We ran MS-PBEl on Co3Ga in I4/mmm and found that its density of states within about 0.4 eV of the Fermi level is 0.564 states/eV per atom, its spin polarisation near the Fermi level is -35.82 % and its largest spin moment on one atom is 1.563 μB.

When Zr2Co2Ni in Immm is calculated with MGGAC, the density of states within about 0.4 eV of the Fermi level is 1.052 states/eV per atom.

We ran rev-vdW-DF2 on Ga2AlInSe2S2 in P3m1 (2 + 2 superlattice) and found that its formation energy is -0.7 eV per atom.

When La2NiPtCu4 in Pm (1 + 1 superlattice) is calculated with DFT-PBEsol, the formation energy is -0.3 eV per atom.

We ran hybrid DFT (HSE06) on bismuth antimonate in I41/a and found that its formation energy is -1.3 eV per atom.

We ran MS-PBEl on Al2VZn in I-4m2 (remark: doubtful: it includes the strain energy of another functional's geometry) and found that its formation energy is -0.2 eV per atom.

When Bi2NiRhSr in P4/nmm is calculated with PBEsol+DMFT, the largest lasting moment of a d shell in the paramagnet is 0.120 μB, the largest instantaneous moment of a d shell is 1.114 μB and the mass enhancement of the quasiparticles is 1.179.

When VCrW6 in Pmmn (2 + 2 superlattice) is calculated with AM05, the density of states within about 0.4 eV of the Fermi level is 0.531 states/eV per atom.